Calculated properties

LaThN₂I in P2₁/m, #11, pressurized to 1 GPa | HSE | longest distance from La to its first shell of neighbours: 2.493 Å | change in volume: -2.153 %
lanthanum diselenide (LaSe₂) in Immm, #71, under biaxial strain of +2.25% in the (010) plane | r²SCAN | longest distance from La to its first shell of neighbours: 3.313 Å | strain normal to the (010) plane: -1.484 %
LaAuS₂ in P2₁/m, #11, uniaxial strain ∥ [100]: +1.2% | GGA-PBEsol | longest distance from La to its first shell of neighbours: 2.887 Å | mean transverse strain: -0.314 %
CaLaPdZn₂ in Imm2, #44, under biaxial strain of +1.2% in the (100) plane | r²SCAN | longest distance from La to its first shell of neighbours: 3.861 Å | strain normal to the (100) plane: -0.855 %